DFT (PBEsol) predicts that Sr2FeTaO6 (P4/mmm) (-1.6% uniaxial strain along [100]) (remark: doubtful) has an energy relative to the unstrained cell of 3.372 meV/atom and a uniaxial stress, positive in tension of -5.541 GPa.

PBE+U gives hexagonal Ga2CuInO4 (No. 187) (strained +3.38% in shear between [0001] and [11-20]) an energy relative to the unstrained cell of 1.133 meV/atom and a shear stress of 0.864 GPa.